Crystal, Symmetry, System, Functional, Result
Ga2IrCo, Fm-3m, 193Ir Mössbauer spectrum, r2SCAN, δ(Ir) relative to metallic Ir -0.23 mm/s
IrNi5Ti6, C2/m, 193Ir Mössbauer spectrum, r2SCAN, δ(Ir) relative to metallic Ir 2.22 mm/s
HfTaIr, Pmmn, 193Ir Mössbauer spectrum, r2SCAN, δ(Ir) relative to metallic Ir 1.79 mm/s
IrBa2, C2/m, 193Ir Mössbauer spectrum, r2SCAN+rVV10, δ(Ir) relative to metallic Ir 2.46 mm/s
NiAs-type SnIr, -, 193Ir Mössbauer spectrum, r2SCAN, δ(Ir) relative to metallic Ir -0.25 mm/s
Pd6IrTa2, C2/m, 193Ir Mössbauer spectrum, r2SCAN, δ(Ir) relative to metallic Ir 0.79 mm/s
Ni4IrPd3, I4/mmm, 193Ir Mössbauer spectrum, r2SCAN, δ(Ir) relative to metallic Ir 0.42 mm/s
Ag5IrY6, Cmmm, 193Ir Mössbauer spectrum, r2SCAN, δ(Ir) relative to metallic Ir 1.93 mm/s
IrRh2Ni2, R-3m, 193Ir Mössbauer spectrum, r2SCAN, δ(Ir) relative to metallic Ir 0.57 mm/s
RbCaIrH6, F-43m, 193Ir Mössbauer spectrum, r2SCAN, δ(Ir) relative to metallic Ir 0.36 mm/s; quadrupole splitting ΔEQ of Ir 0.00 mm/s
Al2Ir2Sc, P4/mbm, 193Ir Mössbauer spectrum, r2SCAN, δ(Ir) relative to metallic Ir 0.41 mm/s
CeIr2, Fd-3m, 193Ir Mössbauer spectrum, r2SCAN, δ(Ir) relative to metallic Ir 1.16 mm/s